Calculated properties

Formula  Space group  Functional  Electron band mass [m₀]
MgZnPb2P4O16  C2/m, No. 12  DFT-r2SCAN  0.63